First-principles data

When an interstitial oxygen impurity at the Σ9 (114)[1-10] symmetric tilt grain boundary in body-centred cubic tungsten (1 O atom per 0.21 nm² of GB, loaded normal to the GB at 0 K, lateral dimensions fixed, 34-site bicrystal, minimum width 4.5 Å, GB spacing 13 Å, strain relative to the clean bicrystal length, tension positive) is calculated with r2SCAN (remark: not fully relaxed), the normal stress at 15% elongation is 17.7 GPa. When tris(acetylacetonato)ruthenium adsorbed on β-Si3N4(0001) with 6.0 OH and 6.0 NH per nm² (1.50 nm² cell) is calculated with transition-state theory on HSE06-D3(BJ)//r²SCAN+rVV10 (remark: not checked against measurements; a lower, reacted state exists; the slab has a lower form), the activation energy of non-dissociative desorption at 250 °C (Arrhenius) is 0.94 eV, the common logarithm of k_des in s⁻¹ for the molecularly adsorbed species leaving intact at 150 °C is 8.7, the common logarithm of k_des in s⁻¹ for the molecularly adsorbed species leaving intact at 250 °C is 10.8 and the common logarithm of k_des in s⁻¹ for the molecularly adsorbed species leaving intact at 350 °C is 12.3.